crystal  symmetry  measured  theory  remark  net magnetic moment μ [Bohr magnetons per atom]
La4Ge2As  I-42d, No. 122  -  DFT-r2SCAN  -  0.00
half-Heusler LiGaSi  -  -  DFT-r2SCAN  -  0.00
NH4Cu4(PO3F)4Cl  P4/nmm, No. 129  -  r2SCAN+U+rVV10  -  0.00
Ti3PtC2  P63/mmc  -  DFT-r2SCAN  -  0.00
ordered ZnSe0.8S0.2  I-4, No. 82  -  optB86b-vdW  -  0.00
Pr4As3Se  Cmmm  -  DFT-r2SCAN  4f moments left out  0.00
BiSc3Te2  P-3m1, No. 164  -  r2SCAN+rVV10  -  0.00
MoGeAs  C2/m, No. 12  -  DFT-r2SCAN  -  0.00
pseudobrookite-type MgTi2O5  -  -  r2SCAN+U  -  0.00
Sc3Cu4Si4  Immm, No. 71  -  DFT-r2SCAN  -  0.00
η-Fe5Si3  -  saturation moment per atom = 0.606 μB (D8_8 (Mn5Si3 type), 0 K)  DFT-r2SCAN  -  0.00
Tb3P2S  Immm, No. 71  -  DFT-r2SCAN  4f moments left out  0.00